r2SCAN+rVV10 run on Si(111), with one H on each top Si atom, after replacing 5.2 H per nm² by Br, 1.15 nm² cell finished: ⟨q_Bader⟩ before modification, surface Si sites taking up 1 added Br = 0.67 e, final-state mean Bader charge of surface silicon bonded to 1 added Br = 0.56 e, mean d(Si–Si) of intact back bonds, pre-modification, surface Si receiving 1 added Br = 2.346 Å, dbb(Si–Si), mean over intact back bonds, after modification, surface Si bonded to 1 added Br = 2.347 Å
r2SCAN+rVV10//rev-vdW-DF2 run on formation of SiI* and iPr-AMD* from SiIN(C(CH₃)(NCH(CH₃)₂))(CH(CH₃)₂)* on δ-Ni₂Si(100) terminated by nickel (unit cell edges b < a < c), iPr-amd: N,N'-diisopropylacetamidinate (remark: the same calculation in rev-vdW-DF2 missed its lab check; the surface itself rearranges; the barrier may be too low, as DFT didn't follow the whole path) finished: forward activation barrier from the adsorbed reactant = 0.86 eV
rev-vdW-DF2 run on (benzene)(1,3-cyclohexadiene)ruthenium adsorbed on bare RuO2(110), coverage 0.85 per nm², intact (remark: the same calculation in r2SCAN+rVV10 missed its lab check; partly dissociated, with a bond stretched by over 18%; at best metastable, as a reacted form is lower in r2SCAN+rVV10) finished: electronic adsorption energy ΔE_ads, exothermic negative = -1.62 eV
PBEsol on r2SCAN+rVV10 geometries run on freestanding Hf₀.₅Zr₀.₅O₂ membrane with (101) faces and 5 cation layers, derived from the tetragonal P42/nmc polymorph, hkl for a 3.6 × 3.6 × 5.2 Å cell, Hf/Zr planes alternating, 2 × (O → 2 F) per face per 45 Å² (remark: not checked against measurements) finished: surface energy per unit area (mean of both faces, relative to the crystal and free HF and H2O at 0 K) = -0.22 J/m^2, formation energy relative to bulk monoclinic P21/c and gas-phase HF and H₂O at 0 K = 45.2 meV per cation, ΔE_bulk of the parent phase relative to the m-phase (P21/c) = 106.6 meV per cation, total-energy change per oxygen atom of the bare film replaced by 2 F, with uptake of HF and release of H₂O (exothermic if negative) = -2.019 eV, size of the vacuum-level shift from one face to the other = 0.02 eV
transition-state theory on ωB97M-V//r2SCAN+rVV10 run on amorphous Si₃N₄ film surface with NH₂ and NH site densities of 4.3 and 4.3 nm⁻², respectively, reaction Mo(CO)6 → MoC6O6(NH2)* (in which the surface's Si-N bond parts, with what it took from the surface in brackets) at a full inhibitor layer of benzenethiol (bound by PhSH + NH2* → C6H5S* + NH3; 3.4 per nm²), less one molecule per cell,, at a gas pressure of 10 Pa, in a 1.16 nm² simulation cell (remark: not checked against measurements; its edge-sharing tetrahedra may be unusually reactive; one patch of a glass that a learned potential made; the slab has a lower form; with estimated vibrations) finished: log k (base 10, k in s⁻¹) for the surface reaction from the adsorbed state at 250 °C = -5.0
harmonic transition-state theory on rev-vdW-DF2 run on reaction Cu(cyclo[CCH2CH2CHCHCH2CH2CH])(hfac)* → Cu(hfac)* + cyclo[CCH2CH2CHCHCH2CH2CH]* on Al-terminated θ-CuAl2(001), hfac: hexafluoroacetylacetonate (remark: this method missed its lab check on barriers; the saddle has no imaginary mode on a rigid slab) finished: log10 of the backward rate constant in site⁻¹ s⁻¹ at 300 °C and unit coverages = -1.7
PBEsol on HSE06 geometries run on Al₂O₃/Al₀.₂₅Ga₀.₇₅N(0001), O vacancy (charge 0; 2.9 Å into the amorphous Al2O3 from the interface at the N face (000-1) of Al0.25Ga0.75N; nearest its centre are Al at 1.5 Å, Al at 1.5 Å and Al at 2.2 Å) in a stack (remark: atoms' shifts narrowly missed their lab check; one small model of the interface; the glass has partly ordered) finished: O 1s ΔBE due to the defect (initial state, single atom, r = 3.5 Å from the defect centre) = 0.01 eV, Al 2p ΔBE due to the defect (initial state, single atom, r = 3.5 Å from the defect centre) = -0.22 eV, initial-state contribution to the defect-induced Al 2p binding-energy shift ΔEB of an individual atom 3.6 Å from the defect center (algebraically lower of 2 distinct shifts at that distance) = -0.03 eV, defect-induced ΔEB(Al 2p) (initial state, one atom 3.6 Å from the defect center, higher of 2 distinct values there) = 0.15 eV
CCSD(T)//ωB97X-D3(BJ) run on gas-phase dissociative ionization e⁻ + MgEtCl → MgEt⁺ + Cl + 2 e⁻ (remark: not checked against measurements) finished: 0 K thermochemical limit for the reaction = 11.29 eV
r2SCAN+rVV10 run on substrate-free HfO₂ film 10 cation layers thick, cut parallel to the (111) plane of the monoclinic P21/c crystal, uncovered surfaces (remark: not checked against measurements) finished: mean cation–O bond length for 2-coordinate O at the surface = 1.99 Å, average q_Bader of surface O bound to 2 cations = -1.26 e, mean cation–O bond length for 3-coordinate O at the surface = 2.14 Å, average q_Bader of surface O bound to 3 cations = -1.33 e, mean cation–O bond length for 4-coordinate O at the surface = 2.20 Å, average q_Bader of surface O bound to 4 cations = -1.34 e
HSE06 on r2SCAN geometries run on non-crystalline Ga-Zn oxide of metal composition Ga:Zn = 1:2, O atom (bonded to 1 Ga and 3 Zn; 2.63 Å from the defect) at an O vacancy holding two H (charge +2; as one H on metal and a hydroxyl; the missing O was bonded to 1 Ga and 3 Zn; nearest metals Ga at 1.9 Å, Zn at 1.9 Å, Zn at 2.1 Å, Zn at 2.8 Å and Zn at 3.3 Å) (remark: such values missed their lab check; a learned potential made the glass) finished: ¹⁷O C_Q = -2.36 MHz
HSE06 (partly with r2SCAN force constants) + T-matrix and Boltzmann transport run on zinc blende Ge₀.₅Si₀.₅, Zr(Ge) defect, ordered approximant, 1e20 defects/cc, charge state 0, Zr in its relaxed off-site position (remark: the same calculation in r2SCAN missed its lab check; from a small supercell, whose images affect the defect strongly; the real, disordered material conducts heat much less well) finished: phonon thermal conductivity degradation (T = 300 K) = 67 %, defect contribution to the thermal resistivity at 300 K = 16 m K/kW
optB88-vdW//rev-vdW-DF2 run on reaction MoCpN(CO)2* → MoCp(CO)2* + N* on Mo(110) (remark: this method puts whole depositions too far uphill) finished: ΔE_rxn (species adsorbed separately) = 0.27 eV
r2SCAN ΔSCF on r2SCAN+rVV10 geometries run on bare (0001)-oriented ruthenium surface, C atom (bonded to 3 H and N; one of 3 alike) of intact adsorbed NMe3, θ = 0.99 nm⁻² (remark: not checked against measurements) finished: core-level C 1s binding-energy shift (relative to C bonded to 3 H and N in gaseous NMe3, after adding the adsorbate-free surface's work function) = -0.68 eV, initial-state part of the C 1s shift (relative to C bonded to 3 H and N in gaseous NMe3, after adding the adsorbate-free surface's work function) = 1.89 eV, final-state (screening) part of the C 1s shift (relative to C bonded to 3 H and N in gaseous NMe3, after adding the adsorbate-free surface's work function) = -2.57 eV
r2SCAN on r2SCAN+rVV10 geometries run on bare cubic TaN(100), distorted, intact adsorbed H2O2, coverage 0.65 per nm² (remark: the thin slab distorts; the surface is metastable, as it has a lower form; at best metastable, as a reacted form is lower) finished: work function after adsorption = 3.37 eV
harmonic transition-state theory on RPBE//rev-vdW-DF2 run on reaction Al(iPr-amd)I2* → Al(iPr-amd)I* + I* on Al/Co-terminated CoAl(110), iPr-amd: N,N'-diisopropylacetamidinate (remark: an adsorbate has partly split; the program warned about an electronic state) finished: log10 of the forward rate coefficient in s⁻¹ at 200 °C = 11.0, log10 of the forward rate coefficient in s⁻¹ at 300 °C = 11.3, log10 of the forward rate coefficient in s⁻¹ at 400 °C = 11.5
HSE06 on r2SCAN geometries run on amorphous InGaZnO₄ with a low mass density of 4.75 g cm⁻³, O atom (bonded to 1 In and 2 Ga at 1.85 to 2.10 Å), quenched sample no. 1, free of defects (remark: such values missed their lab check; a learned potential made the glass) finished: ¹⁷O C_Q = 6.29 MHz